Simulation summary

Formula; Symmetry; Case; Method; Remark; Result
Mg2Ta2O7; C2/m, No. 12; -; HSE06 hybrid DFT; -; theoretical least direct gap 5.72 eV
ZrTeS; P3m1; -; r2SCAN+rVV10; -; magnetic moment 0.00 μB/atom
LaCrTeO6; P-31c; temperature: 300, mass of: La, mass: 69.7; Boltzmann equation in r2SCAN+U, with La's mass set to 69.7; without scattering by spins; "mean lattice thermal conductivity at 300 K by the Boltzmann equation in r2SCAN+U, with one element's mass changed 8.61 W/(m K); lattice thermal conductivity in its best direction at 300 K by the Boltzmann equation in r2SCAN+U, with one element's mass changed 9.76 W/(m K); lattice thermal conductivity in its worst direction at 300 K by the Boltzmann equation in r2SCAN+U, with one element's mass changed 6.32 W/(m K); ratio of the best direction's lattice thermal conductivity to the worst's at 300 K by the Boltzmann equation in r2SCAN+U, with one element's mass changed 1.54; mean lattice thermal conductivity with one isotope of each element at 300 K by the Boltzmann equation in r2SCAN+U, with one element's mass changed 8.67 W/(m K); lattice thermal conductivity along a at 300 K by the Boltzmann equation in r2SCAN+U, with one element's mass changed 9.76 W/(m K)"
CaSnO3; Pnma, No. 62; temperature: 300, grain: 20, mass of: Ca, mass: 87.6; Boltzmann equation in r2SCAN, with Ca's mass set to 87.6; -; mean lattice thermal conductivity in grains of 20 nm at 300 K by the Boltzmann equation in r2SCAN, with one element's mass changed 2.78 W/(m K)
Hf2NbTc3; P4/mmm, No. 123; -; r2SCAN+rVV10; -; "shear modulus 95 GPa; Young's modulus 250 GPa"
Rb2Ag2Zn; R-3m, No. 166; -; r2SCAN meta-GGA; -; "density 3.69 g/cm³; energy above competing phases 29 meV/atom; cohesive energy 1.73 eV/atom; states at Fermi level 0.46 per eV per atom"
Mg2Ga2Te5; C2; temperature: 300, grain: 50, mass of: Mg, mass: 112.0; Boltzmann equation in the hybrid HSE06, with Mg's mass set to 112; -; "mean lattice thermal conductivity at 300 K by the Boltzmann equation in HSE06, with one element's mass changed 2.97 W/(m K); lattice thermal conductivity in its best direction at 300 K by the Boltzmann equation in HSE06, with one element's mass changed 3.74 W/(m K); lattice thermal conductivity in its worst direction at 300 K by the Boltzmann equation in HSE06, with one element's mass changed 2.39 W/(m K); ratio of the best direction's lattice thermal conductivity to the worst's at 300 K by the Boltzmann equation in HSE06, with one element's mass changed 1.57; mean lattice thermal conductivity with one isotope of each element at 300 K by the Boltzmann equation in HSE06, with one element's mass changed 3.01 W/(m K); mean width of the phonons, as a share of their frequency, at 300 K by the Boltzmann equation in HSE06, with one element's mass changed 1.26 %"
ZrSnTe4; P2/m, No. 10; -; r2SCAN meta-GGA; -; magnetic moment 0.00 μB/atom